* Hf4KCN4 (R-3m): r2SCAN interband part of Im ε(ω) at a photon energy of 0.5 eV 0.00, interband part of Im ε(ω) at a photon energy of 0.75 eV 0.00, interband part of Im ε(ω) at a photon energy of 1 eV 0.01, interband part of Im ε(ω) at a photon energy of 1.25 eV 1.7, interband part of Im ε(ω) at a photon energy of 1.5 eV 10, interband part of Im ε(ω) at a photon energy of 2 eV 4.1
* Zr8Sn (I4/mmm): r2SCAN interband part of Im ε(ω) at a photon energy of 0.5 eV 110, interband part of Im ε(ω) at a photon energy of 0.75 eV 78, interband part of Im ε(ω) at a photon energy of 1 eV 61, interband part of Im ε(ω) at a photon energy of 1.25 eV 35, interband part of Im ε(ω) at a photon energy of 1.5 eV 28, interband part of Im ε(ω) at a photon energy of 2 eV 20
* Au4Ba3 (Cmcm): r2SCAN interband part of Im ε(ω) at a photon energy of 3 eV 6.3, interband part of Im ε(ω) at a photon energy of 5 eV 5.8
* Zr5Si2Se2 (Cmce): r2SCAN interband part of Im ε(ω) at a photon energy of 3 eV 12, interband part of Im ε(ω) at a photon energy of 5 eV 8.3
* Bi2InFr (C2/c): r2SCAN+rVV10 interband part of Im ε(ω) at a photon energy of 3 eV 14, interband part of Im ε(ω) at a photon energy of 5 eV 6.5
* CuAuO2 (P63/mmc): r2SCAN interband part of Im ε(ω) at a photon energy of 3 eV 6.9, interband part of Im ε(ω) at a photon energy of 5 eV 6.2
* LaRhPF (P4/nmm): r2SCAN interband part of Im ε(ω) at a photon energy of 3 eV 11, interband part of Im ε(ω) at a photon energy of 5 eV 5.6
* AlTa4C3 MAX phase: r2SCAN interband part of Im ε(ω) at a photon energy of 0.5 eV 40, interband part of Im ε(ω) at a photon energy of 0.75 eV 25, interband part of Im ε(ω) at a photon energy of 1 eV 18, interband part of Im ε(ω) at a photon energy of 1.25 eV 12, interband part of Im ε(ω) at a photon energy of 1.5 eV 20, interband part of Im ε(ω) at a photon energy of 2 eV 31
* Rh5Sc6 (Immm): r2SCAN interband part of Im ε(ω) at a photon energy of 0.5 eV 79, interband part of Im ε(ω) at a photon energy of 0.75 eV 59, interband part of Im ε(ω) at a photon energy of 1 eV 43, interband part of Im ε(ω) at a photon energy of 1.25 eV 32, interband part of Im ε(ω) at a photon energy of 1.5 eV 20, interband part of Im ε(ω) at a photon energy of 2 eV 9.9
* Al3Ga4Y2 (Cmce): r2SCAN interband part of Im ε(ω) at a photon energy of 3 eV 20, interband part of Im ε(ω) at a photon energy of 5 eV 6.6
* Sn7Nb10 (P-31m): r2SCAN interband part of Im ε(ω) at a photon energy of 0.5 eV 83, interband part of Im ε(ω) at a photon energy of 0.75 eV 52, interband part of Im ε(ω) at a photon energy of 1 eV 40, interband part of Im ε(ω) at a photon energy of 1.25 eV 29, interband part of Im ε(ω) at a photon energy of 1.5 eV 24, interband part of Im ε(ω) at a photon energy of 2 eV 20
* Al5Zn2La (Immm): r2SCAN interband part of Im ε(ω) at a photon energy of 0.5 eV 89, interband part of Im ε(ω) at a photon energy of 0.75 eV 55, interband part of Im ε(ω) at a photon energy of 1 eV 51, interband part of Im ε(ω) at a photon energy of 1.25 eV 47, interband part of Im ε(ω) at a photon energy of 1.5 eV 38, interband part of Im ε(ω) at a photon energy of 2 eV 30
* Y2Zn5Ge (Cmcm): r2SCAN interband part of Im ε(ω) at a photon energy of 0.5 eV 50, interband part of Im ε(ω) at a photon energy of 0.75 eV 45, interband part of Im ε(ω) at a photon energy of 1 eV 31, interband part of Im ε(ω) at a photon energy of 1.25 eV 33, interband part of Im ε(ω) at a photon energy of 1.5 eV 25, interband part of Im ε(ω) at a photon energy of 2 eV 21
* AgCu3 (C2/m): r2SCAN interband part of Im ε(ω) at a photon energy of 3 eV 6.2, interband part of Im ε(ω) at a photon energy of 5 eV 5.1
* Al6Mo (Cmcm): r2SCAN interband part of Im ε(ω) at a photon energy of 3 eV 31, interband part of Im ε(ω) at a photon energy of 5 eV 11
* FeRh2Cu2 (R-3m): r2SCAN interband part of Im ε(ω) at a photon energy of 3 eV 15, interband part of Im ε(ω) at a photon energy of 5 eV 6.3
* La2PtZn (Amm2): r2SCAN interband part of Im ε(ω) at a photon energy of 0.5 eV 101, interband part of Im ε(ω) at a photon energy of 0.75 eV 65, interband part of Im ε(ω) at a photon energy of 1 eV 40, interband part of Im ε(ω) at a photon energy of 1.25 eV 26, interband part of Im ε(ω) at a photon energy of 1.5 eV 20, interband part of Im ε(ω) at a photon energy of 2 eV 11
* Al2ScGe2 (P-3m1): r2SCAN interband part of Im ε(ω) at a photon energy of 3 eV 19, interband part of Im ε(ω) at a photon energy of 5 eV 11
* HfPd2Ge (Cmcm): r2SCAN interband part of Im ε(ω) at a photon energy of 0.5 eV 34, interband part of Im ε(ω) at a photon energy of 0.75 eV 20, interband part of Im ε(ω) at a photon energy of 1 eV 9.6, interband part of Im ε(ω) at a photon energy of 1.25 eV 13, interband part of Im ε(ω) at a photon energy of 1.5 eV 23, interband part of Im ε(ω) at a photon energy of 2 eV 19
* Pd8Ca2As (Amm2): r2SCAN interband part of Im ε(ω) at a photon energy of 0.5 eV 56, interband part of Im ε(ω) at a photon energy of 0.75 eV 46, interband part of Im ε(ω) at a photon energy of 1 eV 43, interband part of Im ε(ω) at a photon energy of 1.25 eV 33, interband part of Im ε(ω) at a photon energy of 1.5 eV 28, interband part of Im ε(ω) at a photon energy of 2 eV 20
* CdPdGd (P-62m): r2SCAN interband part of Im ε(ω) at a photon energy of 0.5 eV 98, interband part of Im ε(ω) at a photon energy of 0.75 eV 52, interband part of Im ε(ω) at a photon energy of 1 eV 31, interband part of Im ε(ω) at a photon energy of 1.25 eV 23, interband part of Im ε(ω) at a photon energy of 1.5 eV 17, interband part of Im ε(ω) at a photon energy of 2 eV 15
* Y2Pd21Si6 (Fm-3m): r2SCAN interband part of Im ε(ω) at a photon energy of 0.5 eV 46, interband part of Im ε(ω) at a photon energy of 0.75 eV 30, interband part of Im ε(ω) at a photon energy of 1 eV 27, interband part of Im ε(ω) at a photon energy of 1.25 eV 36, interband part of Im ε(ω) at a photon energy of 1.5 eV 29, interband part of Im ε(ω) at a photon energy of 2 eV 19
* BaNi12B6 (R-3m): r2SCAN interband part of Im ε(ω) at a photon energy of 0.5 eV 79, interband part of Im ε(ω) at a photon energy of 0.75 eV 53, interband part of Im ε(ω) at a photon energy of 1 eV 43, interband part of Im ε(ω) at a photon energy of 1.25 eV 28, interband part of Im ε(ω) at a photon energy of 1.5 eV 25, interband part of Im ε(ω) at a photon energy of 2 eV 16
* Al3PdCa3 (C2/m): r2SCAN interband part of Im ε(ω) at a photon energy of 0.5 eV 58, interband part of Im ε(ω) at a photon energy of 0.75 eV 40, interband part of Im ε(ω) at a photon energy of 1 eV 32, interband part of Im ε(ω) at a photon energy of 1.25 eV 26, interband part of Im ε(ω) at a photon energy of 1.5 eV 24, interband part of Im ε(ω) at a photon energy of 2 eV 12
* AgNi2La2 (P4/mbm): r2SCAN interband part of Im ε(ω) at a photon energy of 0.5 eV 85, interband part of Im ε(ω) at a photon energy of 0.75 eV 53, interband part of Im ε(ω) at a photon energy of 1 eV 42, interband part of Im ε(ω) at a photon energy of 1.25 eV 28, interband part of Im ε(ω) at a photon energy of 1.5 eV 26, interband part of Im ε(ω) at a photon energy of 2 eV 20
* AgRhLa (Cmcm): r2SCAN interband part of Im ε(ω) at a photon energy of 3 eV 14, interband part of Im ε(ω) at a photon energy of 5 eV 8.0
* Au4Cu3 (C2/m): r2SCAN interband part of Im ε(ω) at a photon energy of 0.5 eV 42, interband part of Im ε(ω) at a photon energy of 0.75 eV 24, interband part of Im ε(ω) at a photon energy of 1 eV 8.8, interband part of Im ε(ω) at a photon energy of 1.25 eV 4.0, interband part of Im ε(ω) at a photon energy of 1.5 eV 2.7, interband part of Im ε(ω) at a photon energy of 2 eV 7.5
* Al3CuPt4Sr2 (P-4m2): r2SCAN interband part of Im ε(ω) at a photon energy of 0.5 eV 72, interband part of Im ε(ω) at a photon energy of 0.75 eV 53, interband part of Im ε(ω) at a photon energy of 1 eV 38, interband part of Im ε(ω) at a photon energy of 1.25 eV 25, interband part of Im ε(ω) at a photon energy of 1.5 eV 19, interband part of Im ε(ω) at a photon energy of 2 eV 14
* IrMg6 (Cmcm): r2SCAN interband part of Im ε(ω) at a photon energy of 0.5 eV 94, interband part of Im ε(ω) at a photon energy of 0.75 eV 60, interband part of Im ε(ω) at a photon energy of 1 eV 42, interband part of Im ε(ω) at a photon energy of 1.25 eV 29, interband part of Im ε(ω) at a photon energy of 1.5 eV 21, interband part of Im ε(ω) at a photon energy of 2 eV 16
* Sr2Ca2Ni3C5 (C2/m): r2SCAN interband part of Im ε(ω) at a photon energy of 0.5 eV 9.3, interband part of Im ε(ω) at a photon energy of 0.75 eV 12, interband part of Im ε(ω) at a photon energy of 1 eV 16, interband part of Im ε(ω) at a photon energy of 1.25 eV 14, interband part of Im ε(ω) at a photon energy of 1.5 eV 10, interband part of Im ε(ω) at a photon energy of 2 eV 8.5
* AgInGa6 (Pmm2): r2SCAN interband part of Im ε(ω) at a photon energy of 3 eV 11, interband part of Im ε(ω) at a photon energy of 5 eV 2.2
* In2ZnMgSr (I4mm): r2SCAN interband part of Im ε(ω) at a photon energy of 0.5 eV 37, interband part of Im ε(ω) at a photon energy of 0.75 eV 25, interband part of Im ε(ω) at a photon energy of 1 eV 22, interband part of Im ε(ω) at a photon energy of 1.25 eV 22, interband part of Im ε(ω) at a photon energy of 1.5 eV 24, interband part of Im ε(ω) at a photon energy of 2 eV 16